## CdHgTeS [R3m, no. 160], cadmium-site antimony (Sb(Cd))
a hydrogen-like model (on r2SCAN+rVV10's band mass) results
remark: a hydrogen-like estimate
HSE06 donor charge transition level below the conduction band minimum: 0.01 eV
min(ET − EV, EC − ET) for the deepest defect level in HSE06: 0.01 eV

## β-PbO [Pbcm], Li on Pb's site
the study of a defect in HSE06 (with r2SCAN+rVV10's lattice and size correction) results
HSE06 donor charge transition level below the conduction band minimum: 2.42 eV
HSE06 defect acceptor level above the VBM: 0.57 eV
min(ET − EV, EC − ET) for the deepest defect level in HSE06: 0.57 eV

## W2Ba3O9 [R-3c, no. 167], hydrogen interstitial (H(i))
the study of a defect in HSE06 (with r2SCAN's lattice and size correction) results
HSE06 donor charge transition level below the conduction band minimum: 1.10 eV
HSE06 defect acceptor level above the VBM: 3.98 eV
min(ET − EV, EC − ET) for the deepest defect level in HSE06: 1.10 eV
HSE06 ΔE_form(H_i, q = +1) at the top of the valence band with the chemical potential taken from H2 gas: -2.23 eV

## Cd8Te7Se [F-43m, no. 216], selenium-site bromine (Br(Se))
a hydrogen-like model (on r2SCAN+rVV10's band mass) results
remark: a hydrogen-like estimate
HSE06 donor charge transition level below the conduction band minimum: 0.01 eV
min(ET − EV, EC − ET) for the deepest defect level in HSE06: 0.01 eV

## W3Sr5O14 [Aea2, no. 41], strontium-site gallium (Ga(Sr))
the study of a defect in HSE06 (with r2SCAN's lattice and size correction) results
HSE06 donor charge transition level below the conduction band minimum: 0.77 eV
min(ET − EV, EC − ET) for the deepest defect level in HSE06: 0.77 eV

## SnZn2SiAs4 [I-4, no. 82], zinc-site indium (In(Zn))
a hydrogen-like model (on r2SCAN's band mass) results
remark: a hydrogen-like estimate
HSE06 donor charge transition level below the conduction band minimum: 0.01 eV
min(ET − EV, EC − ET) for the deepest defect level in HSE06: 0.01 eV

## rankinite (Ca3Si2O7), silicon-site chromium (Cr(Si))
the study of a defect in HSE06 (with r2SCAN's lattice and size correction) results
HSE06 donor charge transition level below the conduction band minimum: 4.19 eV
HSE06 defect acceptor level above the VBM: 4.35 eV
min(ET − EV, EC − ET) for the deepest defect level in HSE06: 2.00 eV

## Nb2Ba5O10 [Cmc21, no. 36], zinc interstitial (Zn(i))
the study of a defect in HSE06 (in r2SCAN's lattice) results
HSE06 donor charge transition level below the conduction band minimum: 1.40 eV
min(ET − EV, EC − ET) for the deepest defect level in HSE06: 1.40 eV

## In4As3P [Pmm2, no. 25], indium-site germanium (Ge(In))
a hydrogen-like model (on r2SCAN+rVV10's band mass) results
remark: a hydrogen-like estimate
HSE06 donor charge transition level below the conduction band minimum: 0.00 eV
min(ET − EV, EC − ET) for the deepest defect level in HSE06: 0.00 eV

## Ta3Bi7O18 [C2/m, no. 12], tantalum-site tungsten (W(Ta))
the study of a defect in HSE06 (with r2SCAN's lattice and size correction) results
HSE06 donor charge transition level below the conduction band minimum: 0.89 eV
min(ET − EV, EC − ET) for the deepest defect level in HSE06: 0.89 eV

## InSiAs [Imm2, no. 44], chlorine interstitial (Cl(i))
the study of a defect in HSE06 (with r2SCAN+rVV10's lattice and size correction) results
HSE06 donor charge transition level below the conduction band minimum: 0.11 eV
HSE06 defect acceptor level above the VBM: 1.06 eV
min(ET − EV, EC − ET) for the deepest defect level in HSE06: 0.11 eV

## scheelite VScO4, scandium-site calcium (Ca(Sc))
the study of a defect in HSE06 (with r2SCAN's lattice and size correction) results
HSE06 donor charge transition level below the conduction band minimum: 3.14 eV
HSE06 defect acceptor level above the VBM: 0.96 eV

## Bi2O2(SO4) [C2/c], interstitial H
the study of a defect in HSE06 (with r2SCAN+rVV10's lattice and size correction) results
HSE06 donor charge transition level below the conduction band minimum: 0.80 eV
HSE06 defect acceptor level above the VBM: 3.24 eV
min(ET − EV, EC − ET) for the deepest defect level in HSE06: 0.80 eV
HSE06 ΔE_form(H_i, q = +1) at the top of the valence band with the chemical potential taken from H2 gas: -1.42 eV

## BiSb3Te6 [R3m, no. 160], tellurium-site chlorine (Cl(Te))
a hydrogen-like model (on r2SCAN+rVV10's band mass) results
remark: a hydrogen-like estimate
HSE06 donor charge transition level below the conduction band minimum: 0.00 eV
min(ET − EV, EC − ET) for the deepest defect level in HSE06: 0.00 eV

## Hg2SiS4 [I-4], P on S's site
the study of a defect in HSE06 (with r2SCAN+rVV10's lattice and size correction) results
HSE06 donor charge transition level below the conduction band minimum: 1.20 eV
HSE06 defect acceptor level above the VBM: 1.07 eV
min(ET − EV, EC − ET) for the deepest defect level in HSE06: 1.07 eV

## Sc2S3 [Fddd, no. 70], scandium-site zinc (Zn(Sc))
the study of a defect in HSE06 (with r2SCAN's lattice and size correction) results
HSE06 donor charge transition level below the conduction band minimum: 1.50 eV
HSE06 defect acceptor level above the VBM: 0.50 eV
min(ET − EV, EC − ET) for the deepest defect level in HSE06: 0.50 eV

## InBiTe3 [P21/m, no. 11], bismuth-site molybdenum (Mo(Bi))
the study of a defect in HSE06 (with r2SCAN+rVV10's lattice and size correction) results
HSE06 donor charge transition level below the conduction band minimum: 0.27 eV
min(ET − EV, EC − ET) for the deepest defect level in HSE06: 0.27 eV

## AuO [C2/m, no. 12], chlorine interstitial (Cl(i))
the study of a defect in HSE06 (in r2SCAN+rVV10's lattice) results
HSE06 donor charge transition level below the conduction band minimum: 0.52 eV
min(ET − EV, EC − ET) for the deepest defect level in HSE06: 0.32 eV

## GeSiS4 [I-4, no. 82], silicon-site nickel (Ni(Si))
the study of a defect in HSE06 (with r2SCAN's lattice and size correction) results
HSE06 donor charge transition level below the conduction band minimum: 3.30 eV
HSE06 defect acceptor level above the VBM: 1.05 eV
min(ET − EV, EC − ET) for the deepest defect level in HSE06: 1.53 eV

## SnTi9O20 [C2/m, no. 12], titanium-site tantalum (Ta(Ti))
the study of a defect in HSE06 (with r2SCAN's lattice and size correction) results
HSE06 donor charge transition level below the conduction band minimum: 0.37 eV
min(ET − EV, EC − ET) for the deepest defect level in HSE06: 0.37 eV

## V2ErNa3O8 [P21/c, no. 14], sodium-site tin (Sn(Na))
the study of a defect in HSE06 (with r2SCAN's lattice and size correction) results
remark: 4f levels left out
HSE06 donor charge transition level below the conduction band minimum: 1.72 eV
min(ET − EV, EC − ET) for the deepest defect level in HSE06: 2.59 eV

## Zn2MgSe3 [Cc, no. 9], magnesium-site rhodium (Rh(Mg))
the study of a defect in HSE06 (with r2SCAN's lattice and size correction) results
HSE06 donor charge transition level below the conduction band minimum: 2.36 eV
HSE06 defect acceptor level above the VBM: 2.15 eV
min(ET − EV, EC − ET) for the deepest defect level in HSE06: 0.64 eV

## YSc3O6 [Ia-3], Mn on the Y site
the study of a defect in HSE06 (with r2SCAN's lattice and size correction) results
HSE06 donor charge transition level below the conduction band minimum: 3.41 eV
HSE06 defect acceptor level above the VBM: 2.84 eV

## moganite (SiO2), silicon-site gallium (Ga(Si))
the study of a defect in HSE06 (with r2SCAN's lattice and size correction) results
HSE06 donor charge transition level below the conduction band minimum: 7.44 eV
HSE06 defect acceptor level above the VBM: 1.44 eV
min(ET − EV, EC − ET) for the deepest defect level in HSE06: 1.44 eV